Computed values

At the DFT-r2SCAN level, the Co<sub>Fe</sub> defect in PtIr<sub>2</sub>Fe in I-4m2 (1 in 8) shows a ΔE<sub>sub</sub> of 0.46 eV.

According to DFT-HSE06, the V<sub>Ti</sub>[0] defect in Lu<sub>2</sub>Ti<sub>2</sub>O<sub>7</sub> (lutetium dititanate) in C2/m (33-atom cell, from the pure elements) has an energy of formation of 16.83 eV.

At the DFT-HSE06 level, Ir<sub>3</sub>MoTi<sub>4</sub>(1 0 0) surface in I4/mmm (8.8 Å film) (remark: doubtful: it includes the strain energy of another functional's geometry) shows an E<sub>surf</sub> of 2.51 J/m^2.

At the HLE17 level, the Zr<sub>In</sub> defect (site 2 of 2) in monoclinic indium orthovanadate in C2/m (1 in 4) shows a total spin moment m<sub>s</sub> of the cell of 1 Bohr magnetons and a maximum site-projected spin moment of 0.562 Bohr magnetons.

At the DFT-r2SCAN level, Fr2ZnSe2 in Ibam shows a unit-cell parameter a of 7.610 angstrom, a b of 14.74 angstrom and a lattice parameter c of 6.728 angstrom.

At the rev-vdW-DF2 level, Mo<sub>4</sub>V(0 1 0) surface in C2/m (6.6 Å film) shows a DOS near E<sub>F</sub> (about ±0.2 eV) of 1.139 states/eV per atom.

According to DFT-HSE06, W<sub>2</sub>VGeSi<sub>5</sub>(1 0 0) surface in Fmm2 (9.0 Å film) has a work function of 4.24 eV.

According to HSEsol, Ga<sub>2</sub>Co<sub>2</sub>Y(1 0 0) surface in I4/mmm (8.0 Å film) has a work function of 4.16 eV.

At the PET-OMat-S (machine-learned potential) level, TaNi2P2 in P-3m1 (remark: without LO-TO splitting) shows an ω<sub>max</sub>(Γ) of 396 cm^-1.

According to r2SCAN+SOC, AlGa<sub>2</sub>LaMg(1 0 0) surface in I-4m2 (4.3 Å film) has a DOS near E<sub>F</sub> (about ±0.2 eV) of 0.598 states/eV per atom.

According to r2SCAN+D4, the Ga<sub>In</sub>[0] defect (site 1 of 2) in GaIn<sub>2</sub>BP<sub>4</sub> in Pm (32-atom cell) has a calculated largest E<sub>g</sub> near the Fermi energy of 0.560 eV and a calculated energy gap between occupied and unoccupied states of 0.560 eV.

According to DFT-r2SCAN, a (0 0 1)-oriented surface of SrSeO<sub>4</sub> (strontium selenate) in Cmcm (11.3 Å film) has an ionization energy of 7.57 eV.

According to DFT-r2SCAN, Zn<sub>2</sub>NbMg(1 1 0) surface in P4/mmm (4.1 Å film) has an E<sub>surf</sub> of 1.34 J/m^2.

At the DFT (LDA) level, the Se<sub>i</sub>[0] defect in Zr<sub>5</sub>Sb<sub>3</sub>Se in P6<sub>3</sub>/mcm (36-atom cell) shows a DOS near E<sub>F</sub> (about ±0.4 eV) of 0.598 states/eV per atom.

According to DFT-r2SCAN, NiCoZr<sub>2</sub>(0 1 0) surface in P2<sub>1</sub>/m (6.0 Å film) has an average distance from each atom to its closest neighbor of 2.540 angstrom, a slab thickness between the outermost nuclei of 3.994 angstrom and a minimum distance between any two atoms of 2.510 angstrom.

According to r2SCAN+rVV10, the Cs<sub>Rb</sub> defect in NiRb<sub>2</sub>Br<sub>5</sub> in I4mm (1 in 8) has a total spin moment m<sub>s</sub> of the cell of 4 Bohr magnetons and a maximum site-projected spin moment of 0.917 Bohr magnetons.

At the HSE12s level, Ni<sub>3</sub>Rh<sub>2</sub>(0 0 1) surface in Immm (19.2 Å film) (remark: doubtful: the cells may be in different spin or electronic states, so their differences needn't come from the stated change) shows a DOS near E<sub>F</sub> (about ±0.2 eV) of 0.338 states/eV per atom, a degree of spin polarisation around E<sub>F</sub> of -36.62 % and a maximum site-projected spin moment of 1.442 Bohr magnetons.

At the DFT-r2SCAN level, a neutral Y vacancy (14-fold site) in Y3Cu2Al in P4/mmm (24-atom cell) shows a mean outward displacement of first-shell atoms from the defect site of -0.069 angstrom and a maximum host-atom displacement Δr<sub>max</sub> of 0.604 angstrom.

At the DFT-PBEsol level, HfSc<sub>4</sub>N<sub>4</sub> in R-3m (remark: without LO-TO splitting) shows an ω<sub>max</sub>(Γ) of 576 cm^-1.

At the DFT-r2SCAN level, the V<sub>Cu</sub>[0] defect in CuKTe in P6<sub>3</sub>/mmc (24-atom cell) shows a mean outward displacement of first-shell atoms from the defect site of -0.003 angstrom and a maximum host-atom displacement Δr<sub>max</sub> of 0.095 angstrom.

According to SevenNet-0 (machine-learned potential), Sc<sub>2</sub>BiY<sub>5</sub>O<sub>12</sub> in P1 has a ΔE<sub>f</sub> of -3.30 eV/atom.

According to DFT (LDA), the As<sub>Se</sub> defect (site 5 of 6) in Zn<sub>2</sub>Cd<sub>2</sub>Se<sub>3</sub>Te in Pm (1 in 12) (remark: doubtful) has a total spin moment m<sub>s</sub> of the cell of 0.333 Bohr magnetons and a maximum site-projected spin moment of 0.169 Bohr magnetons.

At the HISS level, the (101) surface of YCu4Al2 in I4/mmm (11.9 Å film) shows a calculated band gap E<sub>g</sub> of 0.00 eV.

At the vdW-DF3-opt1 level, a film, in (10-11) orientation, of ZrB<sub>2</sub> (zirconium boride) (about 13 Å thick, with Ta for the outermost Zr) shows a work function of 4.74 eV.